PBE gives MnZn(110) surface (Pm$\bar{3}$m, No. 221) (12.7 Å film) (remark: not the ground state) a surface energy of 1.55 J/m².